| crystal | system | functional | remark | result |
|---|---|---|---|---|
| a-HfO$_2$ (6.7 OH/nm²) | GaCl3 adsorbed on a full inhibitor layer of (dimethylamino)trimethylsilane (bound by SiMe3(NMe2) + H* → SiC3H9* + C2H7N; 2.5 per nm²), less one molecule per cell,, 1.19 nm² cell | rev-vdW-DF2//r²SCAN+rVV10 | not checked against measurements; one patch of a glass that a learned potential made | molecular adsorption energy, E(surface + molecule) − E(surface) − E(molecule) -1.68 eV |
| pristine (100) surface of TiN | reaction MoO2Cl2 → MoO2Cl* + Cl* at a full inhibitor layer of octylphosphonic acid (bound by OctPO3H2 → PC8H18O3* + ½ H2; 5.0 per nm²), less one molecule per cell,, 1.78 nm² cell, gas at 10 Pa | transition-state theory on r²SCAN+rVV10 | not checked against measurements; its electronic state is in doubt; no saddle was found; the product can fall back, so it assumes a further step that takes 1 s; the products lie above the transition state; with estimated vibrations | log10 of the net rate per site in s⁻¹ at 250 °C, ignoring competing reactions -13.8; log10 of the net rate per site in s⁻¹ at 400 °C, ignoring competing reactions -13.9; log10 of the net rate per site in s⁻¹ at 550 °C, ignoring competing reactions -13.9 |
| a-SiO$_2$ (4.1 OH/nm²) | reaction O-[C3H9Si]* + Mn(iPr-amd)2 → O-Mn(iPr-amd)* + [C3H9Si]iPr-amd (Mn(iPr-amd)2 = bis(N,N'-diisopropylacetamidinato)manganese) at a full inhibitor layer of (dimethylamino)trimethylsilane (bound by SiMe3(NMe2) + H* → SiC3H9* + C2H7N; 2.8 per nm²), 1.45 nm² cell | optB88-vdW//r²SCAN+rVV10 | not checked against measurements; one patch of a glass that a learned potential made; the slab has a lower form | ΔE, separated reactants → adsorbed products 0.85 eV; reaction energy including product desorption, relative to the separated reactants 0.56 eV |
| clean W(110) surface | reaction MoO2(acac)2 → C10H13MoO6* + H* (by C-H scission; MoO2(acac)2 = bis(acetylacetonato)dioxomolybdenum) at a full inhibitor layer of butanethiol (bound by BuSH → C4H9S* + ½ H2; 6.1 per nm²), less one molecule per cell,, 1.48 nm² cell | r²SCAN+rVV10 | not checked against measurements; an unconfirmed saddle; the reference layer relaxed to a lower form | saddle-point energy relative to the isolated reactants 0.69 eV; activation energy from the adsorbed state 1.62 eV; shift of the transition-state energy by the inhibitor, inhibited less uninhibited surface, each at its best site 7.00 eV |